Calculated properties

| crystal | case | method | remark | log10 of the net rate per site in s⁻¹ at 150 °C, ignoring competing reactions | log10 of the net rate per site in s⁻¹ at 250 °C, ignoring competing reactions | log10 of the net rate per site in s⁻¹ at 350 °C, ignoring competing reactions | log10 of the net rate per site in s⁻¹ at 450 °C, ignoring competing reactions |
|---|---|---|---|---|---|---|---|
| α-cristobalite SiO2(101) surface with 4.9 Si-H groups per nm² | reaction Ru(tmm)(CO)3 → Ru(tmm)(CO)2* + CO (Ru(tmm)(CO)3 = tricarbonyl(trimethylenemethane)ruthenium), 10 Pa gas pressure, 1.63 nm² cell | transition-state theory on r2SCAN+rVV10 | this method missed its lab check on sticking probabilities; a higher saddle may lie on the way | -17.4 | -14.0 | -11.6 | -9.8 |